Calculated properties

At the PBEsol level, Te_{I} (11-fold site) in hexagonal BaI2 (x_Te = 16.7%) shows a lattice constant a of 9.199 Å, a lattice constant c of 4.941 Å, a mean distance from the doped site to its 11 nearest neighbours of 3.911 Å and a change in volume per atom of -0.583 %.

At the HSEsol level, the (110) surface of CuTlSe2 [I-42d] (6.2 Å film) shows an ionization potential of 5.57 eV.